Computed values

1. sodium zinc phosphide (NaZnP) (P4/nmm), compare: structure: RPBE GGA-RPBE atomic volume 19.85 Å³ per atom, E_form (GGA-RPBE) -0.413 eV atom⁻¹
2. CoPtBe2 (Fm-3m): PBEsol V/N 9.8 Å³ per atom
3. cubic perovskite lithium barium hydride: r2SCAN+rVV10 V/N 12.6 Å³ per atom
4. lead chloride (PbCl₂) (Fm3̄m): r2SCAN with spin-orbit coupling VB-edge spin splitting Δv from r2SCAN 0.000 meV, αR (VBM, r2SCAN) 0.00 eV Å, spin splitting at the bottom of the conduction band with the r2SCAN meta-GGA 0.000 meV, Rashba parameter at the conduction band minimum (r2SCAN) 0.00 eV Å, valence-band-edge valley splitting calculated with r²SCAN 0.000 meV
5. thallium tungsten oxide (Tl₆WO₁₂) (R3̄): HSE06 theoretical band gap 1.37 eV
6. Sc-Pt-Al compound ScPtAl (Pnma): r2SCAN density 8.46 g/cm³, signed distance to the hull of all other phases (positive above) -94 meV/atom, cohesive energy of the solid 5.67 eV atom⁻¹, N(EF) 0.44 per eV per atom
7. Ga₄B₆P₇O₂₈(PO₄)₃ (P4̄): r2SCAN heat of formation -2.39 eV atom⁻¹
8. Cd(NO₃)Br (P1): r2SCAN+rVV10 magnetization M 0.00 Bohr magnetons per atom
9. cubic cesium silver bismuth chloride: r2SCAN with spin-orbit coupling VB-edge spin splitting Δv from r2SCAN 0.000 meV, αR (VBM, r2SCAN) 0.00 eV Å, spin splitting at the bottom of the conduction band with the r2SCAN meta-GGA 0.000 meV, Rashba parameter at the conduction band minimum (r2SCAN) 0.00 eV Å, valence-band-edge valley splitting calculated with r²SCAN 0.000 meV
10. lutetium iridium hydride (Lu₂IrH₂) (I4/mmm): PBEsol electrical resistivity at 300 K 8.9 micro-ohm cm
11. Ba2LuIrO6 (Fm-3m): r2SCAN, for the best-conducting or the mean polarisation Epl of the lowest plasmon mode (best-conducting or average polarization) 0.95 eV
12. LuPt2Zn (Fm-3m): r2SCAN heat of formation -0.94 eV atom⁻¹